Calculated properties

* Sr2ZrTiO6 (No. 25): hybrid DFT (HSE06) theoretical direct gap Eg,dir 4.428 eV
* TiBi2S6 (Fdd2), +1.5% biaxial strain in the (001) plane, other dimensions held: DFT-LDA (remark: doubtful: it relaxed to a cell whose proportions differ from the given one's by over 8%) theoretical direct gap Eg,dir 0.674 eV
* cubic perovskite cesium cadmium fluoride (No. 221): LDA (VWN) theoretical direct gap Eg,dir 3.858 eV
* In2GaAlP4 (No. 156): HSE06@PBE theoretical direct gap Eg,dir 1.394 eV